DFT results

formula & space group & system & functional & remark & result & measured \\
\hline
Nb1 S1 Se1 & P3m1, No. 156 & - & r2SCAN+rVV10 & - & density of states within about 0.4 eV of the Fermi level 0.694 states/eV per atom & - \\
PtPdAgAl & P4mm & - & MS-PBEl & - & theoretical band gap 0.0 eV & - \\
Ag1 Au1 Ba2 Sb2 & Pc, No. 7 & - & HISS & - & volume 32 Å³/atom & - \\
corundum-type Ga₂O₃ & - & - & HSE06 & - & theoretical band gap 4.6 eV & band gap 5.1 eV (α, corundum) \\
PtTeO4 & I-4 & - & PBEsol on HSE06 bands + SOC & - & electron mobility at 300 K (mean over directions) 62.27 cm²/(V s); electron mobility at 300 K (in the basal plane) 74.36 cm²/(V s); electron mobility at 300 K (along c) 38.11 cm²/(V s) & - \\
Cu2 S2 Sn1 Te2 Zn1 & Fmm2, No. 42 & 2 GPa & r²SCAN & - & lowest optical phonon at the zone centre (negative if imaginary) 52.78 cm⁻¹ & - \\
Mg1 O5 Pb1 Zr1 & P1̄, No. 2 & - & GGA-PBEsol & - & shear modulus (Hill average) 58.01 GPa; Young's modulus (Hill average) 152.6 GPa; Poisson's ratio (Hill average) 0.316; longitudinal speed of sound in a polycrystal 5.728 km/s; transverse speed of sound in a polycrystal 2.974 km/s & - \\
H4 Na4 S3 Te1 & P1, No. 1 & - & HSE06 & - & theoretical band gap 1.7 eV & - \\
Hg1 Mg1 O3 Zn1 & P2/m, No. 10 & uniaxially strained by +2% along [001] & GGA-PBEsol & doubtful & static dielectric constant 16 & - \\
stannite Ag₂CdGeSe₄ & I4̄2m, No. 121 & - & HLE17 & - & theoretical band gap 0.7 eV & - \\
Ag2 Ca1 Ge1 S4 & I222, No. 23 & ε = +1.5% along [100], all other strain components zero & GGA-PBEsol & - & energy relative to the unstrained cell 1.584 meV/atom; uniaxial stress, positive in tension 1.589 GPa & - \\
Ba1 F1 Ge1 & R3̄m, No. 166 & - & r²SCAN & - & density of states within about 0.2 eV of the Fermi level 0.085 states/eV per atom & - \\
Na2AcBiSe4 & P2/m & - & B3PW91 & - & theoretical band gap 2.5 eV & - \\
BeZnGe2As4 & I-4 & +0.5% uniaxial strain along [110] & r²SCAN & - & energy relative to the unstrained cell 0.209 meV/atom; uniaxial stress, positive in tension 0.632 GPa & - \\
Br1 F2 Rb1 & P6₃/mmc, No. 194 & - & HSE06+BSE & - & binding energy of the lowest direct exciton 3.933 eV & - \\
TiW6Ga & Amm2 & - & HSE06 & doubtful: the average over energy may be far from the value at the Fermi level itself, and can even change the other way & density of states within about 0.2 eV of the Fermi level 0.484 states/eV per atom & - \\